Calculated properties

amorphous InGaZnO4 of low density (5.24 g/cm³), O atom (bonded to 3 Ga; 3.66 Å from the defect) at interstitial H (charge -1; as H on metal; nearest metals Ga at 1.5 Å, Zn at 2.7 Å, Ga at 2.8 Å, Ga at 3.0 Å and In at 3.0 Å) | r2SCAN (remark: not checked against measurements; a learned potential made the glass; usually not the lowest form at this charge; without the cell's charged background, about 0.2 eV higher per unit of positive charge; with the core hole its sign may differ) | O 1s BE shift (initial state only) vs. mean O BE of the defect-free film 0.77 eV | O 1s binding energy shift in the initial-state approximation, relative to the same atom without the defect 0.30 eV